Simulation summary

TM predicts that LaInSeS [Pm] has a formation energy of -1.46 eV/atom.
HSE06 predicts that Zr₂Mo₃Al [R-3m] (remark: doubtful: it includes the strain energy of another functional's geometry) has a formation energy of -0.23 eV/atom.
PBEsol predicts that chalcopyrite MgGeSb₂ has a formation energy of -0.04 eV/atom.
r2SCAN gives Cd₃AsClI₂ [Pm] a formation energy of -0.73 eV/atom.
HSE06 predicts that LaTi₃ [Cmmm] (remark: doubtful: it relaxed to a cell whose proportions differ from the given one's by over 8%) has a formation energy of 0.46 eV/atom.
RPA@r²SCAN gives alpha-PtO2 [P-3m1] a formation energy of -0.48 eV/atom. Measurements on PtO2 (phase not stated) find a formation enthalpy of -133.98 kJ/mol (298 K).
PBEsol gives ScAlSi [P-62m] a formation energy of -0.60 eV/atom.
HSE06 predicts that ordered Si₀.₁Ge₀.₉ [I-4m2] has a formation energy of 0.01 eV/atom.
PET-OMat-S (machine-learned potential) gives Sr₂ZnN₂ [C2/m] a formation energy of -0.52 eV/atom.
LDA gives Sc2Zn [I4/mmm] a formation energy of -0.23 eV/atom.
PBEsol predicts that Cs₂CdSeS [Ima2] has a formation energy of -1.03 eV/atom.
r2SCAN predicts that Lu₃Sc₃TaO₁₂ [R3] has a formation energy of -3.61 eV/atom.